r²SCAN gives a Zn atom (bonded to 3 O; to 4 O without the defect; 1.87 Å from the defect) at an O vacancy (charge 0; the missing O was bonded to 2 In and 2 Zn; nearest metals In at 1.6 Å, Zn at 1.9 Å, In at 2.2 Å, Zn at 2.7 Å and In at 3.8 Å) in amorphous ternary oxide containing indium and zinc in a mole ratio of 5 to 1 (remark: not checked against measurements; a learned potential made the glass; it may ionize in a larger cell; with the core hole its sign may differ) an initial-state Zn 1s core-level binding energy shift relative to the Zn average in the defect-free film of 0.82 eV and an initial-state zinc 1s core-electron binding energy minus that of the same atom without the defect of 0.83 eV.
r²SCAN gives a Zn atom (bonded to 4 O; 2.12 Å from the defect) at an O vacancy (charge 0; the missing O was bonded to 5 Zn; nearest metals Zn at 1.7 Å, Zn at 1.8 Å, Zn at 2.0 Å, Zn at 2.1 Å and Zn at 2.5 Å) in amorphous In-Zn oxide (In:Zn = 1:2) (remark: not checked against measurements; a learned potential made the glass; it may ionize in a larger cell; with the core hole its sign may differ) an initial-state Zn 1s core-level binding energy shift relative to the Zn average in the defect-free film of 0.38 eV and an initial-state zinc 1s core-electron binding energy minus that of the same atom without the defect of 0.04 eV.
r²SCAN gives a Zn atom (bonded to 4 O; 3.20 Å from the defect) at interstitial H (charge +1; as a hydroxyl; nearest metals Zn at 2.5 Å, In at 2.6 Å, In at 2.7 Å, In at 3.1 Å and Zn at 3.1 Å) in amorphous ternary oxide containing indium and zinc in a mole ratio of 2 to 1 (remark: not checked against measurements; a learned potential made the glass; includes a lasting rearrangement of the glass; without the cell's charged background, about 0.2 eV higher per unit of positive charge; with the core hole its sign may differ) an initial-state Zn 1s core-level binding energy shift relative to the Zn average in the defect-free film of -0.15 eV and an initial-state zinc 1s core-electron binding energy minus that of the same atom without the defect of -0.31 eV.
r²SCAN gives a Zn atom (bonded to 5 O; to 4 O without the defect; 2.41 Å from the defect) at interstitial H (charge -1; as a hydroxyl; nearest metals Zn at 2.4 Å, Zn at 2.6 Å, Ga at 2.7 Å, In at 2.7 Å and In at 3.0 Å) in a-InGaZnO (In:Ga:Zn = 3:2:1) (remark: not checked against measurements; a learned potential made the glass; metals trap two of the electrons, and in HSE06 such forms are almost never as stable as charge +1; includes a lasting rearrangement of the glass; without the cell's charged background, about 0.2 eV higher per unit of positive charge; with the core hole its sign may differ) an initial-state Zn 1s core-level binding energy shift relative to the Zn average in the defect-free film of -0.34 eV and an initial-state zinc 1s core-electron binding energy minus that of the same atom without the defect of -0.42 eV.
r²SCAN predicts that a Zn atom (bonded to 4 O; 2.93 Å from the defect) at an O vacancy holding two H (charge 0; as two H on metals; the missing O was bonded to 3 Ga; nearest metals Ga at 1.8 Å, Ga at 2.1 Å, Ga at 2.2 Å, Ga at 3.1 Å and Zn at 3.4 Å) in amorphous ternary oxide containing gallium and zinc in a mole ratio of 5 to 1 (remark: not checked against measurements; a learned potential made the glass; with the core hole its sign may differ) has an initial-state Zn 1s core-level binding energy shift relative to the Zn average in the defect-free film of -0.21 eV and an initial-state zinc 1s core-electron binding energy minus that of the same atom without the defect of -0.08 eV.
r²SCAN gives a Zn atom (bonded to 5 O; to 6 O without the defect; 3.42 Å from the defect) at an O vacancy (charge 0; the missing O was bonded to 3 Ga; nearest metals Ga at 1.5 Å, Ga at 1.9 Å, Ga at 2.2 Å, Ga at 3.1 Å and Zn at 3.4 Å) in amorphous ternary oxide containing gallium and zinc in a mole ratio of 2 to 1 (remark: not checked against measurements; a learned potential made the glass; includes a lasting rearrangement of the glass; with the core hole its sign may differ) an initial-state Zn 1s core-level binding energy shift relative to the Zn average in the defect-free film of -0.13 eV and an initial-state zinc 1s core-electron binding energy minus that of the same atom without the defect of -0.15 eV.
r²SCAN predicts that a Zn atom (bonded to 4 O; 3.78 Å from the defect) at an O vacancy (charge +2; the missing O was bonded to 2 Ga and 1 Zn; nearest metals Ga at 3.0 Å, Zn at 3.0 Å, Ga at 3.0 Å, Ga at 3.0 Å and Ga at 3.7 Å) in amorphous ternary oxide containing gallium and zinc in a mole ratio of 1 to 1 (remark: not checked against measurements; a learned potential made the glass; includes a lasting rearrangement of the glass; without the cell's charged background, about 0.2 eV higher per unit of positive charge; with the core hole its sign may differ) has an initial-state Zn 1s core-level binding energy shift relative to the Zn average in the defect-free film of -0.38 eV and an initial-state zinc 1s core-electron binding energy minus that of the same atom without the defect of -0.01 eV.
r²SCAN predicts that a Zn atom (bonded to 5 O; 3.54 Å from the defect) at interstitial H (charge -1; as H on metal; nearest metals Zn at 1.7 Å, In at 1.9 Å, Zn at 2.2 Å, Zn at 3.3 Å and Zn at 3.3 Å) in a-InGaZnO (In:Ga:Zn = 5:1:6) (remark: not checked against measurements; a learned potential made the glass; usually not the lowest form at this charge; without the cell's charged background, about 0.2 eV higher per unit of positive charge; with the core hole its sign may differ) has an initial-state Zn 1s core-level binding energy shift relative to the Zn average in the defect-free film of -0.46 eV and an initial-state zinc 1s core-electron binding energy minus that of the same atom without the defect of -0.20 eV.
r²SCAN predicts that a Zn atom (bonded to 4 O; 3.95 Å from the defect) at interstitial H (charge -1; as H on metal; nearest metals Zn at 1.6 Å, In at 1.9 Å, Zn at 2.2 Å, Zn at 3.1 Å and In at 3.2 Å) in amorphous ternary oxide containing indium and zinc in a mole ratio of 1 to 5 (remark: not checked against measurements; a learned potential made the glass; usually not the lowest form at this charge; includes a lasting rearrangement of the glass; without the cell's charged background, about 0.2 eV higher per unit of positive charge; with the core hole its sign may differ) has an initial-state Zn 1s core-level binding energy shift relative to the Zn average in the defect-free film of 0.21 eV and an initial-state zinc 1s core-electron binding energy minus that of the same atom without the defect of 0.12 eV.
r²SCAN gives a Zn atom (bonded to 5 O; 3.00 Å from the defect) at an O vacancy holding one H (charge +1; as H on metal; the missing O was bonded to 1 In and 3 Zn; nearest metals In at 1.8 Å, Zn at 2.1 Å, Zn at 2.2 Å, Zn at 2.2 Å and In at 3.3 Å) in amorphous ternary oxide containing indium and zinc in a mole ratio of 1 to 3 (remark: not checked against measurements; a learned potential made the glass; without the cell's charged background, about 0.2 eV higher per unit of positive charge; with the core hole its sign may differ) an initial-state Zn 1s core-level binding energy shift relative to the Zn average in the defect-free film of -0.12 eV and an initial-state zinc 1s core-electron binding energy minus that of the same atom without the defect of 0.02 eV.
r²SCAN predicts that a Zn atom (with a share of the trapped electrons; neighbours O at 1.92, 1.94 and 2.01 Å; nearest metal Zn at 2.47 Å; 4.43 Å from the defect) at interstitial H (charge -1; as a hydroxyl; nearest metals Ga at 2.2 Å, Ga at 2.5 Å, Zn at 2.6 Å, Zn at 2.6 Å and Zn at 2.9 Å) in amorphous ternary oxide containing gallium and zinc in a mole ratio of 1 to 5 (remark: not checked against measurements; a learned potential made the glass; it may ionize in a larger cell; metals trap two of the electrons, and in HSE06 such forms are almost never as stable as charge +1; without the cell's charged background, about 0.2 eV higher per unit of positive charge; with the core hole its sign may differ) has an initial-state Zn 1s core-level binding energy shift relative to the Zn average in the defect-free film of 0.43 eV and an initial-state zinc 1s core-electron binding energy minus that of the same atom without the defect of 0.40 eV.
r²SCAN predicts that a Zn atom (bonded to 4 O; 3.97 Å from the defect) at an O vacancy holding one H (charge -1; as H on metal; the missing O was bonded to 1 Ga and 2 Zn; nearest metals Zn at 1.4 Å, Ga at 1.6 Å, Zn at 2.3 Å, Zn at 3.2 Å and Zn at 3.3 Å) in amorphous ternary oxide containing gallium and zinc in a mole ratio of 1 to 2 (remark: not checked against measurements; a learned potential made the glass; metals trap two of the electrons, and in HSE06 such forms are almost never as stable as charge +1; without the cell's charged background, about 0.2 eV higher per unit of positive charge; with the core hole its sign may differ) has an initial-state Zn 1s core-level binding energy shift relative to the Zn average in the defect-free film of -0.35 eV and an initial-state zinc 1s core-electron binding energy minus that of the same atom without the defect of 0.16 eV.
r²SCAN gives a Zn atom (bonded to 4 O; 3.05 Å from the defect) (the lower in shift of 2 such) at interstitial H (charge +1; as a hydroxyl; nearest metals In at 2.6 Å, In at 2.7 Å, In at 2.8 Å, Zn at 3.0 Å and In at 3.1 Å) in amorphous ternary oxide containing indium and zinc in a mole ratio of 1 to 1 (remark: not checked against measurements; a learned potential made the glass; without the cell's charged background, about 0.2 eV higher per unit of positive charge; with the core hole its sign may differ) an initial-state Zn 1s core-level binding energy shift relative to the Zn average in the defect-free film of -0.33 eV and an initial-state zinc 1s core-electron binding energy minus that of the same atom without the defect of 0.10 eV.
r²SCAN predicts that a Zn atom (bonded to 5 O and 1 H; to 5 O without the defect; 1.86 Å from the defect) at an O vacancy holding two H (charge 0; as two H on metals; the missing O was bonded to 3 Ga and 1 Zn; nearest metals Ga at 1.7 Å, Ga at 2.0 Å, Ga at 2.4 Å, Zn at 2.7 Å and Ga at 3.5 Å) in a-InGaZnO (In:Ga:Zn = 1:4:1) (remark: not checked against measurements; a learned potential made the glass; with the core hole its sign may differ) has an initial-state Zn 1s core-level binding energy shift relative to the Zn average in the defect-free film of 0.11 eV and an initial-state zinc 1s core-electron binding energy minus that of the same atom without the defect of -0.19 eV.
r²SCAN predicts that a Zn atom (bonded to 3 O and 1 H; to 4 O without the defect; 1.91 Å from the defect) at an O vacancy holding one H (charge -1; as H on metal; the missing O was bonded to 1 In, 1 Ga and 1 Zn; nearest metals In at 1.6 Å, Zn at 1.9 Å, Ga at 2.1 Å, Ga at 3.1 Å and Ga at 3.3 Å) in amorphous In-Ga-Zn oxide (In:Ga:Zn = 1:2:1) (remark: not checked against measurements; a learned potential made the glass; it may ionize in a larger cell; metals trap two of the electrons, and in HSE06 such forms are almost never as stable as charge +1; includes a lasting rearrangement of the glass; without the cell's charged background, about 0.2 eV higher per unit of positive charge; with the core hole its sign may differ) has an initial-state Zn 1s core-level binding energy shift relative to the Zn average in the defect-free film of 0.52 eV and an initial-state zinc 1s core-electron binding energy minus that of the same atom without the defect of 0.97 eV.
r²SCAN predicts that a Zn atom (bonded to 4 O; 3.71 Å from the defect) at an O vacancy holding one H (charge -1; as H on metal; the missing O was bonded to 1 In, 1 Ga and 2 Zn; nearest metals Zn at 1.6 Å, Zn at 1.8 Å, Ga at 2.2 Å, In at 2.3 Å and Zn at 2.6 Å) in amorphous In-Ga-Zn oxide (In:Ga:Zn = 1:3:6) (remark: not checked against measurements; a learned potential made the glass; it may ionize in a larger cell; metals trap two of the electrons, and in HSE06 such forms are almost never as stable as charge +1; without the cell's charged background, about 0.2 eV higher per unit of positive charge; with the core hole its sign may differ) has an initial-state Zn 1s core-level binding energy shift relative to the Zn average in the defect-free film of -0.11 eV and an initial-state zinc 1s core-electron binding energy minus that of the same atom without the defect of -0.09 eV.